First-principles data

formula, case, method, remark, result
Ge-Si bond breaking by HF2⁻(aq) in SiGe modeled as a Ge(GeH3)2(OH)-SiH3 cluster, "3 further explicit waters, etchant at 1 mol/L, direct path with no adduct", LC-ωPBE-D3(BJ)/SMD//B3LYP-D4, this method missed its lab check; the change with temperature is unreliable; ωB97M-V's barriers for Ge and SiGe are far above those from measured etch rates, "log10 of the Eyring rate per bond in s⁻¹ (80 °C, 1 mol/L of etchant) -12.6"
HCl-mediated Ga–N bond scission in the GaN model cluster Ga(OH)2(H2O)-NH2 in water, "3 further explicit waters, etchant at 1 mol/L, its parts already together, a path on which the metal first binds the new group", r²SCAN-D4/SMD//B3LYP-D4, "this method missed its lab check; the change with temperature is unreliable; the metal has fewer neighbors than in many solids, so may react far more easily than its film; the metal may hold too few waters; ωB97M-V's barriers on metals are below measured ones", "log10 of the Eyring rate per bond in s⁻¹ (80 °C, 1 mol/L of preassociated etchant) 7.3"
the aqueous oxidation of the Si-H bond of Si(SiH3)(NH2)(OH)-H (a cluster model of silicon with nitrogen) by peracetic acid, "3 further explicit waters, etchant at 1 mol/L, multistep oxidation", PBE0-D3(BJ)/SMD//B3LYP-D4, "this method missed its lab check; the change with temperature is unreliable; probably overstates the barrier, as another protonated group would leave first", "log10 of the Eyring rate per bond in s⁻¹ (80 °C, 1 mol/L of etchant) 6.2"
aqueous cleavage of the Ge-O bond of Ge(GeH3)3-OH (a cluster model of germanium) by F⁻, "3 further explicit waters, etchant at 1 mol/L, associative path", ωB97M-V/C-PCM//B3LYP-D4, this method missed its lab check; the change with temperature is unreliable, "log10 of the Eyring rate per bond in s⁻¹ (80 °C, 1 mol/L of etchant) 0.7"
oxidative attack of H2O2 on the Ga–P bond of the Ga(OH)2(H2O)–PH2 cluster model of GaP in water, "3 further explicit waters, etchant at 1 mol/L, multistep oxidation", DLPNO-CCSD(T)/CBS//B3LYP-D4 plus ωB97M-V/SMD solvation, "this method missed its lab check; the change with temperature is unreliable; the metal has fewer neighbors than in many solids, so may react far more easily than its film; the metal may hold too few waters; ωB97M-V's barriers on metals are below measured ones", "log10 of the Eyring rate per bond in s⁻¹ (80 °C, 1 mol/L of etchant) -3.3"
acid hydrolysis of the Si–O bond in the SiO2 cluster model Si(OSiH3)2(OCH3)-OSiH3 by aqueous H3O⁺, "3 further explicit waters, etchant at 1 mol/L, associative path", LC-ωPBE-D3(BJ)/SMD//B3LYP-D4, "this method missed its lab check; the change with temperature is unreliable; probably too high, as the hydronium must stay beside the bond", "log10 of the Eyring rate per bond in s⁻¹ (80 °C, 1 mol/L of etchant) -1.8; log10 of the Eyring rate per bond in s⁻¹ (160 °C, 1 mol/L of etchant) -1.0"
In–N bond cleavage in [In(OH)3–NH2]⁻ (a cluster model of InN in alkaline solution) by aqueous HF2⁻, "3 further explicit waters, etchant at 1 mol/L, a path on which the metal first binds the new group", r²SCAN-D4/SMD//B3LYP-D4, "this method missed its lab check; the change with temperature is unreliable; continuum solvation is poor at so high a charge; the metal has fewer neighbors than in many solids, so may react far more easily than its film; the metal may hold too few waters; ωB97M-V's barriers on metals are below measured ones", "log10 of the Eyring rate per bond in s⁻¹ (80 °C, 1 mol/L of etchant) 8.4"
aqueous oxidation of the Si-B bond of SiH2(OH)-BH3⁻ (a cluster model of boron-doped silicon) by H2O2, "3 further explicit waters, etchant at 1 mol/L, one-step oxidation", PBE0-D3(BJ)/SMD//B3LYP-D4, "this method missed its lab check; the change with temperature is unreliable; B3LYP-D4 and ωB97M-V disagree, so the saddle may be misplaced", "log10 of the Eyring rate per bond in s⁻¹ (80 °C, 1 mol/L of etchant) -6.3"
"aqueous cleavage of the Ge-Si bond of GeH-Si at a corner of a ten-atom cage cut from silicon and capped with H, as on a (111) face, with Si elsewhere (a cluster model of SiGe) by HF2⁻", "3 further explicit waters, etchant at 1 mol/L, direct path with no adduct", LC-ωPBE-D3(BJ)/SMD//B3LYP-D4, this method missed its lab check; the change with temperature is unreliable; ωB97M-V's barriers for Ge and SiGe are far above those from measured etch rates, "log10 of the Eyring rate per bond in s⁻¹ (80 °C, 1 mol/L of etchant) -16.4"
aqueous Si-O bond rupture in the Si(NH2)3-OSiH3 cluster model of Si oxynitride with H3PO4 as the etching species, "3 further explicit waters, etchant at 1 mol/L, associative path", PBE0-D3(BJ)/SMD//B3LYP-D4, "this method missed its lab check; the change with temperature is unreliable; probably overstates the barrier, as another protonated group would leave first", "log10 of the Eyring rate per bond in s⁻¹ (80 °C, 1 mol/L of etchant) -3.7; log10 of the Eyring rate per bond in s⁻¹ (160 °C, 1 mol/L of etchant) -0.6"
oxidation of the Ge–Ge bond in the Ge model cluster GeH2(GeH3)-GeH3 by aqueous H2SO5, "3 further explicit waters, etchant at 1 mol/L, its parts already together, one-step oxidation", PBE0-D3(BJ)/SMD//B3LYP-D4, "this method missed its lab check; the change with temperature is unreliable; B3LYP-D4 and ωB97M-V disagree, so the saddle may be misplaced; ωB97M-V's barriers for Ge and SiGe are far above those from measured etch rates", "log10 of the Eyring rate per bond in s⁻¹ (80 °C, 1 mol/L of preassociated etchant) -6.0; log10 of the Eyring rate per bond in s⁻¹ (130 °C, 1 mol/L of preassociated etchant) -4.7"
acid hydrolysis of the Si–O bond in the SiO2 cluster model Si(OSiH3)(OH)2-OSiH3 by aqueous H3O⁺, "3 further explicit waters, etchant at 1 mol/L, associative path", ωB97M-V/C-PCM//B3LYP-D4, "this method missed its lab check; the change with temperature is unreliable; probably too high, as the hydronium must stay beside the bond", "log10 of the Eyring rate per bond in s⁻¹ (80 °C, 1 mol/L of etchant) -2.4; log10 of the Eyring rate per bond in s⁻¹ (160 °C, 1 mol/L of etchant) -1.5"